Relaxed structures from a DFT study of Be on C's site in SiC (P63mc); 4H polytype, on the C site with 4 Si at 1.89 Å

They can include metastable forms, forms that only their symmetry keeps from distorting, and reference structures, such as a clean host or a free molecule. Many lattices were held, and may come from another functional. Learned potentials proposed many of the starting structures, and made any amorphous part.

A supercell with the defect (1 Be, 79 C and 80 Si atoms, charge +2), relaxed in r2SCAN:
160
Lattice="-6.1558 10.6622 0 7.6948 -2.6655 -10.0772 -12.3116 -5.3311 0" pbc="T T T"
Si -6.145 -5.331 -10.06
Si -3.087 -5.341 -10.065
Si -0.001 -5.331 -10.076
Si -4.608 -2.673 -10.073
Si -1.542 -2.674 -10.072
Si 4.619 -2.663 -10.065
Si -3.069 -0.003 -10.075
Be 1.622 6.243 -8.873
C -3.153 -5.432 -8.176
C -6.207 -5.293 -8.181
C -7.707 -2.66 -8.196
C -4.621 -2.669 -8.185
C -1.563 -2.696 -8.184
C 1.526 -2.663 -8.188
C 4.585 -2.622 -8.186
C -9.249 -0.032 -8.239
C -6.153 -0.001 -8.196
C -3.073 0.012 -8.187
C -0.018 -0.008 -8.188
C 3.043 0.017 -8.192
C -7.652 2.669 -8.216
C -4.599 2.673 -8.193
C -1.512 2.708 -8.19
C 1.528 2.658 -8.196
C -6.164 5.327 -8.188
C -3.061 5.352 -8.193
C 0.103 5.458 -8.215
Si -0.011 -3.558 -7.558
Si -7.67 -0.902 -7.562
Si -4.606 -0.888 -7.553
Si -1.554 -0.904 -7.555
Si 1.519 -0.888 -7.557
Si 4.569 -0.846 -7.554
Si -9.099 1.747 -7.589
Si -6.118 1.771 -7.556
Si -3.062 1.796 -7.555
Si -0.01 1.766 -7.555
Si 3.07 1.779 -7.555
Si -7.71 4.44 -7.554
Si -4.612 4.448 -7.557
Si -1.517 4.498 -7.557
Si -3.09 7.123 -7.552
Si -4.791 -6.279 -7.456
Si -3.112 -3.597 -7.549
Si -6.165 -3.535 -7.546
Si 1.535 4.376 -7.509
Si 0.018 7.408 -7.451
C -7.702 -6.208 -5.66
C -3.087 -3.557 -5.659
C -9.239 -3.546 -5.664
C -6.167 -3.539 -5.656
C -10.778 -0.887 -5.655
C -7.705 -0.874 -5.678
C -4.617 -0.882 -5.66
C -1.543 -0.891 -5.661
C 1.534 -0.887 -5.662
C -9.259 1.797 -5.714
C -6.156 1.783 -5.669
C -3.072 1.785 -5.663
C 0 1.775 -5.661
C -7.703 4.447 -5.666
C -4.613 4.446 -5.666
C -1.523 4.458 -5.673
C -6.16 7.108 -5.663
C -3.079 7.115 -5.661
C -12.319 1.796 -5.613
C -10.792 4.472 -5.596
Si -6.174 -5.308 -5.012
Si -7.703 -2.656 -5.037
Si -4.621 -2.66 -5.036
Si -1.544 -2.668 -5.048
Si -12.314 0.012 -5.027
Si -9.239 0.005 -5.045
Si -6.154 0.007 -5.039
Si -3.075 0.006 -5.039
Si -0.004 -0.005 -5.046
Si 3.073 0.006 -5.044
Si -13.867 2.683 -5.02
Si -10.781 2.691 -5.009
Si -7.69 2.679 -5.048
Si -4.612 2.671 -5.04
Si -1.534 2.668 -5.042
Si 1.535 2.658 -5.032
Si -9.237 5.341 -5.025
Si -6.156 5.331 -5.047
Si -3.073 5.336 -5.047
Si -4.62 7.997 -5.049
C -9.224 -5.332 -3.158
C -10.773 -2.664 -3.152
C -9.235 0.005 -3.16
C -6.156 0.001 -3.153
C -7.701 2.661 -3.162
C -4.615 2.663 -3.153
C -6.156 5.323 -3.159
C -3.065 5.32 -3.16
C -4.606 7.985 -3.151
C -7.698 -2.659 -3.15
C -4.617 -2.663 -3.149
C -12.305 -0.003 -3.145
C -3.071 0.004 -3.143
C 0.009 -0.011 -3.143
C -13.844 2.665 -3.143
C -10.763 2.664 -3.136
C -1.531 2.66 -3.146
C -12.314 5.337 -3.135
C -9.229 5.331 -3.141
C -7.696 7.993 -3.148
Si -10.752 -4.44 -2.552
Si -6.146 8.863 -2.564
Si -7.688 -4.435 -2.519
Si -12.309 -1.779 -2.514
Si -9.234 -1.776 -2.517
Si -6.156 -1.774 -2.519
Si -3.084 -1.773 -2.532
Si -13.844 0.883 -2.521
Si -10.769 0.888 -2.51
Si -7.694 0.887 -2.521
Si -4.616 0.889 -2.52
Si -1.527 0.882 -2.522
Si -6.156 3.546 -2.529
Si -3.073 3.544 -2.523
Si -15.373 3.554 -2.54
Si -12.304 3.557 -2.514
Si -9.228 3.555 -2.512
Si -10.768 6.223 -2.517
Si -7.691 6.21 -2.531
Si -4.607 6.192 -2.549
C -10.72 -4.442 -0.655
C -4.599 6.165 -0.652
C -12.308 -1.788 -0.619
C -9.242 -1.786 -0.616
C -6.157 -1.777 -0.624
C -13.842 0.877 -0.626
C -10.769 0.884 -0.619
C -7.696 0.883 -0.625
C -4.608 0.885 -0.624
C -1.497 0.864 -0.58
C -15.357 3.548 -0.643
C -6.16 3.546 -0.631
C -3.068 3.529 -0.627
C -12.298 3.553 -0.623
C -9.228 3.554 -0.62
C -13.833 6.221 -0.628
C -10.762 6.224 -0.623
C -7.69 6.206 -0.63
C -6.128 8.82 -0.634
C -9.24 8.894 -0.632
Si 0.095 -0.016 -0.143
Si -4.514 7.908 -0.105
Si -7.754 7.963 -0.066
Si -6.157 -0.001 0.001
Si -13.819 2.653 -0.007
Si -7.698 2.657 0
Si -4.621 2.662 -0.004
Si -15.35 5.327 -0.023
Si -12.297 5.332 -0.004
Si -9.235 5.325 -0.002
Si -6.156 5.313 -0.009
Si -3.055 5.299 -0.007
Si -10.782 7.998 -0.003
